Calculated properties

Within r2SCAN+D3(BJ)-ATM, zinc at the lithium position (site 2 of 3) in Li7 O6 Ta1 in R3 (sublattice concentration 1/14) (remark: doubtful: it includes the strain energy of another functional's geometry) is found to have a substitutional energy of 4.1 eV. Zinc at the aluminum position in Al2 Ca1 Mg1 Pt2 in P-3m1 (sublattice concentration 1/12) was studied in WC (remark: doubtful: it includes the strain energy of another functional's geometry), where its substitutional energy equals 0.6 eV. Manganese at the bismuth position (5-fold site) in Ag4 Ba2 Bi3 Sb1 in C222 (sublattice concentration 1/9) was studied in PBEsol (remark: doubtful), where its substitutional energy equals 2.4 eV. Within PBEsol, gallium at the boron position (site 6 of 6) in As5 B6 Sb1 in Pm (sublattice concentration 1/24) is found to have a substitutional energy of 0.6 eV. Bromine at the selenium position in S4 Sc5 Se1 in R-3m (sublattice concentration 1/4) was studied in r2SCAN, where its substitutional energy equals 1.3 eV. A substitutional arsenic atom in Ir in I4/mmm (sublattice concentration 1/36) was studied in PET-OMat-S (machine-learned potential), where its substitutional energy equals 1.3 eV. Molybdenum at the gallium position (site 1 of 2) in monoclinic Ga$_{2}$Se$_{3}$ (sublattice concentration 1/12) was studied in r2SCAN, where its substitutional energy equals 2.4 eV. Cl substituting for P in HfZrAsP in P-6m2 (1 in 8) was studied in SG4 (remark: doubtful: it includes the strain energy of another functional's geometry), where its substitutional energy equals 2.3 eV. Pb substituting for Al in Ga3AlSb4 in C2221 (1 in 4) was studied in mBEEF (remark: doubtful: it includes the strain energy of another functional's geometry), where its substitutional energy equals 1.3 eV. Selenium at the bismuth position in Ba2 Bi1 Li2 Sb1 in P-6m2 (sublattice concentration 1/4) was studied in MACE-MPA-0 (machine-learned potential), where its substitutional energy equals -1.4 eV. Within vdW-DF2, titanium at the hafnium position (site 2 of 2) in C6 Hf3 Nb1 Ta2 in P-3m1 (sublattice concentration 1/9) is found to have a substitutional energy of 0.3 eV. Lead at the gallium position in Ga6 Ge5 in R-3c (sublattice concentration 1/36) was studied in r2SCAN (remark: doubtful), where its substitutional energy equals 1.1 eV.